Within r2SCAN+rVV10, PtLiKCl₆ [P312, no. 149] is found to have a mean Bader charge (K) of 0.88 e, a mean Bader charge (Li) of 0.91 e, a mean Bader charge (Pt) of 1.10 e and a mean Bader charge (Cl) of -0.48 e.

Within r2SCAN, Eu2Si [Pnma] is found to have a site moments (Si) of -0.21 μB.

AlAu₂Mg₃Y₃ [P6̄2m, no. 189] was studied in r2SCAN, where its interband ε2 (3 eV) equals 8.0 and its interband ε2 (5 eV) equals 6.8.

MnK₃BrF₆ [P4/mbm, no. 127] was studied in r2SCAN+U, where its calculated least direct gap equals 2.70 eV.

Within r2SCAN, ZnRh₃Y₄ [Pmmm, no. 47] is found to have a mean Bader basin volume (Y) of 15.2 Å³, a mean Bader basin volume (Rh) of 26.7 Å³ and a mean Bader basin volume (Zn) of 23.2 Å³.

Within r2SCAN+rVV10, CdCaCs₂As₂ [P4̄m2, no. 115] is found to have a hole mass (in the ab plane) of 0.95 m_e and a hole mass (along c) of 3.5 m_e.

C₂₈H₂₀N₄O₁₀ [P1̄, no. 2] was studied in r2SCAN+rVV10, where its electron mass (at 2° from c) equals 4.8 m_e.

Ti2Co2Ga [P4/mbm] was studied in r2SCAN, where its volume equals 14 Å³/atom.